1. S migration along the Σ5 (210)[001] symmetric tilt grain boundary in fcc Ir: DFT-PBEsol (remark: the same calculation in r2SCAN missed its lab check) activation energy including any defect formation (along [001]) 1.64 eV, activation energy including any defect formation (along [1-20]) 2.12 eV, activation energy in the easiest direction minus the bulk's -1.38 eV, activation energy in the easiest direction minus the bulk's, plus the segregation energy -3.26 eV
2. Ga grain-boundary diffusion in the Σ = 11 (113)[1-10] symmetric tilt GB of FCC Rh: DFT (r2SCAN) (remark: this method missed its lab check) activation energy including any defect formation (along [1-10]) 2.34 eV, activation energy including any defect formation (along [33-2]) 3.07 eV, activation energy in the easiest direction minus the bulk's -1.03 eV, activation energy in the easiest direction minus the bulk's, plus the segregation energy -1.20 eV
3. Mo diffusion along the Σ7 (21-30)[0001] symmetric tilt grain boundary in hcp Ru: RPBE (remark: the same calculation in r2SCAN missed its lab check; may depend on the cell's width) activation energy including any defect formation (along [0001]) 2.38 eV, activation energy in the easiest direction minus the bulk's -2.51 eV, activation energy in the easiest direction minus the bulk's, plus the segregation energy -2.87 eV
4. grain-boundary diffusion of Al in the bcc Mo Σ13 (431)[-111] symmetric tilt boundary: RPBE (remark: the same calculation in r2SCAN missed its lab check) activation energy including any defect formation (along [-111]) 2.35 eV, activation energy including any defect formation (along [2-57]) 2.66 eV, activation energy in the easiest direction minus the bulk's -1.63 eV, activation energy in the easiest direction minus the bulk's, plus the segregation energy -1.74 eV
5. N diffusion along the bcc W Σ5[001](210) STGB: DFT (r2SCAN) (remark: this method missed its lab check) activation energy including any defect formation (along [001]) 0.99 eV, activation energy including any defect formation (along [1-20]) 2.01 eV, activation energy in the easiest direction minus the bulk's 0.17 eV, activation energy in the easiest direction minus the bulk's, plus the segregation energy -2.78 eV
6. Al transport along the Σ9 (114) symmetric [1-10]-tilt grain boundary in face-centered cubic Cu: DFT-PBEsol (remark: the same calculation in r2SCAN missed its lab check) activation energy including any defect formation (along [1-10]) 1.61 eV, activation energy including any defect formation (along [22-1]) 1.68 eV